HoPd2Si2 in I4/mmm was studied in DFT (r2SCAN), where its shear modulus equals 58.0 GPa, its Young's modulus equals 153 GPa, its Poisson ratio equals 0.32, its density equals 8.58 g/cm³, its hydrostatic bulk modulus equals 143 GPa and its universal anisotropy index equals 0.30. Within r2SCAN+rVV10, LaSe3Y in Pnma is found to have an electron density of states mass of 0.43 m_e, an effective density of conduction states at 300 K of 7.1e+18 per cm³, a distance to the next conduction band of 0.45 eV, a hole mass of 0.85 m_e, a hole density of states mass of 1.7 m_e and an effective density of valence states at 300 K of 5.5e+19 per cm³. Within DFT (r2SCAN), ScMg3In4 in I4/mmm is found to have an absorption of a small sphere in water (400 to 700 nm) of 10 μm²/μm³ and an absorption of a small sphere in water (700 to 1350 nm) of 3.0 μm²/μm³. Ba2NiCuN in P4/mmm was studied in DFT (r2SCAN), where its unscreened plasma energy of free electrons equals 3.39 eV, its least unscreened plasma energy over polarisations equals 2.98 eV, its lowest plasmon equals 6.96 eV, its sunlight absorbed by an opaque piece equals 52 %, its daylight through a 10 nm film equals 44 % and its width of hyperbolic range equals 0.00 eV. Cl2Co2O5Sr3 in Imm2 was studied in r2SCAN+U, where its bulk over shear modulus equals 1.67, its longitudinal sound speed equals 5.16 km/s, its transverse sound speed equals 2.97 km/s, its mean sound speed equals 3.30 km/s, its Debye temperature equals 396 K and its minimum lattice thermal conductivity equals 1.0 W/(m K). Within DFT (r2SCAN), La4Si5Zn3 in P-6m2 is found to have an interband ε2 (3 eV) of 12 and an interband ε2 (5 eV) of 9.4. BGaPt6Y2 in R-3m was studied in DFT (r2SCAN), where its computed band gap equals 0.00 eV. Cs2IrCl2F4 in I4/mmm was studied in r2SCAN+rVV10, where its volume equals 22.1 Å³/atom. Within r2SCAN+rVV10, CsFe4HC13O13 in Cc is found to have a formation energy of -0.73 eV/atom. FeV3 in P4/mmm was studied in DFT (r2SCAN), where its plasma frequency equals 5.48 eV, its rms Fermi velocity equals 4.79 ×10⁵ m/s, its resistivity times mean free path equals 8.32 ×10⁻¹⁶ Ω m², its lowest plasma frequency equals 4.99 eV, its highest plasma frequency equals 5.71 eV and its resistivity times mean free path along best axis equals 7.58 ×10⁻¹⁶ Ω m². Within DFT (r2SCAN), La8RuSn2 in C2/m is found to have a permittivity at 633 nm (ε1) of -0.75 and a permittivity at 633 nm (ε2) of 22. Within r2SCAN+rVV10, SeOCl2 in P21/c is found to have a hole mass (at 19° from the normal to the ab plane) of 3.0 m_e, a hole mass (at 19° from a) of 9.9 m_e and a hole mass (along b) of 10 m_e. C12H32N2O9 in C2 was studied in r2SCAN+rVV10, where its bulk modulus equals 17 GPa. Within DFT (r2SCAN), AuV2 in C2/m is found to have a largest spin moment within a sphere of 1.35 μB. MnNiTe2 in P21/c was studied in r2SCAN+rVV10, where its resistivity times mean free path along worst axis equals 66.7 ×10⁻¹⁶ Ω m² and its spin polarisation of current equals 59 %. Within DFT (r2SCAN), Al3MgY4 in P4/mmm is found to have a states at the Fermi level per eV per atom of its element (Y 4d) of 0.69 and a states at the Fermi level per eV per atom of its element (Al 3p) of 0.17. Within DFT (r2SCAN), Ge3PPt4Sr2 in P-4m2 is found to have a states at the Fermi level per eV per atom of its element (Sr 4d) of 0.36, a states at the Fermi level per eV per atom of its element (Pt 5d) of 0.35, a states at the Fermi level per eV per atom of its element (Ge 4s) of 0.064, a states at the Fermi level per eV per atom of its element (Ge 4p) of 0.49 and a states at the Fermi level per eV per atom of its element (P 3p) of 0.25. Within DFT (r2SCAN), O4SeYb in Cmcm is found to have an interband ε2 (3 eV) of 1.4 and an interband ε2 (5 eV) of 0.66. Within DFT (r2SCAN), Gd6Al2SiS14 in P3 is found to have a mean Bader charge (Gd) of 1.97 e, a mean Bader charge (Al) of 2.35 e, a mean Bader charge (Si) of 2.72 e and a mean Bader charge (S) of -1.37 e. Ta2CN in P4/mmm was studied in DFT (r2SCAN), where its colour CIELAB (L*) equals 94, its colour CIELAB (a*) equals -3, its colour CIELAB (b*) equals 11 and its colour CIELAB (C*) equals 11. Cu2F4Li in P21/m was studied in DFT (r2SCAN), where its volume equals 11.1 Å³/atom. Within r2SCAN+U, BMnNaO3 in C2/c is found to have a mean Bader charge (Na) of 0.89 e, a mean Bader charge (Mn) of 1.56 e, a mean Bader charge (B) of 2.40 e and a mean Bader charge (O) of -1.61 e. Within r2SCAN+rVV10, C15H20O2 in Cc is found to have a computed band gap of 3.90 eV. Ca2Cu4Mg in I4/mcm was studied in DFT (r2SCAN), where its mean Bader basin volume (Ca) equals 15.7 Å³, its mean Bader basin volume (Mg) equals 10.4 Å³ and its mean Bader basin volume (Cu) equals 25.4 Å³.